Computed values

EV93 gives SnBrI3 (space group No. 4) (remark: doubtful) a directionally averaged hole effective mass (harmonic mean) of 1.488 m₀.
vdW-DF3-opt2 gives Ga4P3Bi (space group No. 215) a cell volume per atom of 23.1 Å3/atom.
SevenNet-0 (machine-learned potential) gives Zn2Sr3Ca (space group No. 99) a polycrystalline shear modulus in the Voigt-Reuss-Hill approximation of 7.88 GPa, an aggregate Young's modulus Y (VRH) of 20.49 GPa, an elastic tensor component C11 of 34.53 GPa, an elastic tensor component C12 of 9.38 GPa, an elastic tensor component C13 of 12.15 GPa and an elastic tensor component C33 of 20.80 GPa.
OFR2 predicts that PdBaO3 (space group No. 221) has a near-Fermi-level density of states (DOS, window half-width ≈ 0.2 eV) of 1.094 states/eV per atom and a relative energy vs. the P63mc polymorph of 148.3 meV per atom.